| Crystal | Symmetry | System | Functional | Remark | Result | measured |
|---|---|---|---|---|---|---|
| alpha-zirconium | - | - | PET-OMat-S (machine-learned potential) | - | shear modulus (Hill average) 28.43 GPa; Young's modulus (Hill average) 77.07 GPa; elastic constant C11 121.9 GPa; elastic constant C12 76.35 GPa; elastic constant C13 61.84 GPa; elastic constant C33 157.7 GPa | shear modulus = 36.4 GPa (α, hcp), Young's modulus = 98 GPa (hcp), C11 = 143.4 GPa (hcp, single crystal, 298 K), C12 = 72.8 GPa (hcp, single crystal, 298 K), C13 = 65.88 GPa (α (hcp), single crystal, 298 K, adiabatic), C33 = 164.8 GPa (hcp, single crystal, 298 K) |
| HfSnO4 | P-3m1 | -2% biaxial strain in the (0001) plane | PBE+D3(BJ) | - | energy relative to the unstrained cell 14.90 meV/atom; mean in-plane stress, positive in tension -8.622 GPa | - |
| AuCu3-type ThSn3 | Pm-3m | -1% biaxial strain in the (001) plane | r²SCAN | without LO-TO splitting | highest zone-center phonon frequency 136 cm⁻¹ | - |
| orthorhombic tridymite (SiO2) | C2221 | - | revPBE | - | mean electron effective mass 0.55 electron masses | SiO2 (amorphous): electron mass = 0.5 m_e (film, tunnelling effective mass, thermally grown thin oxide, Fowler-Nordheim tunnelling) |
| W2S3Se | Cm | -2% biaxial strain in the (100) plane | PBE+D3(BJ) | - | volume 17.5 Å³ per atom | - |
| ZrRuNiSi2 | I-4m2 | - | MACE-MPA-0 (machine-learned potential) | - | bulk modulus 196 GPa | - |
| zirconium titanate | Cmmm, #65 | +1.5% [010] uniaxial strain | PET-OMAD-S (machine-learned potential) | - | energy relative to the unstrained cell 3.005 meV/atom; uniaxial stress, positive in tension 5.500 GPa | - |
| PdIn3 | Pm-3m, #221 | cell parameters taken from PdCd3 | GGA-PBEsol | - | mean distance to the nearest neighbour 2.939 Å; mean distance from the In site to its 12 nearest neighbours 2.939 Å | - |
| InNbS3 | - | sheet, +1.5% biaxial strain in its plane | PBEsol+SOC | doubtful | density of states within about 0.2 eV of the Fermi level 0.375 states/eV per atom | - |
| Ba3IrMn2O9 | R3m, #160 | -4.5% isotropic strain within the (0001) plane | RPBE | - | largest spin moment on one atom 2.471 μB | - |
| CuVTiO4 | C2/m, #12 | - | PBE+U | - | volume 11.2 Å³ per atom | - |
| In2AgCuCl8 | P-4, #81 | cell parameters taken from Sc2AgCuCl8 | GGA-PBE | - | theoretical band gap 1.21 eV | - |